crystal, space group, system, theory, remark, result
Nb2MoSi6, C222, -0.75% biaxial strain in the (001) plane, r2SCAN meta-GGA, -, volume 14.0 Å³ per atom
Sc2Ge2Se5, P-3m1, -, DFT-LDA, -, mean electron mass 0.23 electron masses
GaTe (gallium monotelluride), -, 2D sheet, PBE+D3, -, electron affinity 3.82 eV
GaAlSb2, P-4m2, -1% biaxial strain in the (001) plane, PET-OMAD-S (machine-learned potential), -, "energy relative to the unstrained cell 1.369 meV/atom; mean in-plane stress, positive in tension -0.773 GPa"
cubic Sr2TiFeO6, Fm-3m, -, DFT-LDA, -, theoretical band gap 0.00 eV
In3PAsSb, P3m1, -, PET-OMat-S (machine-learned potential), -, shear modulus (Hill average) 21.08 GPa; Young's modulus (Hill average) 54.60 GPa; elastic constant C11 75.92 GPa; elastic constant C12 29.00 GPa; elastic constant C13 26.64 GPa; elastic constant C33 83.90 GPa
monoclinic La2ScAlO6, C2/m, -1.5% biaxial strain in the (100) plane, r2SCAN meta-GGA, doubtful, hole mass (harmonic mean over directions) 1.444 m_e
InGa2Al3N6, Cm, +1.2% biaxial strain in the (010) plane, DFT (PBE), doubtful, hole mass (harmonic mean over directions) 0.640 m_e
orthorhombic WMo3Se4Te4, Imm2, +2.25% biaxial strain in the (010) plane, rVV10, -, volume 24.8 Å³ per atom
PbSe (lead monoselenide), -, 2D sheet, rSCAN, -, theoretical band gap 2.30 eV
monoclinic ScCN, C2/m, -, r2SCAN meta-GGA, -, energy of formation -0.72 eV per atom
orthorhombic GaAl2As3, Imm2, at 1.5 GPa, DFT (PBEsol), doubtful, mean electron mass 0.32 electron masses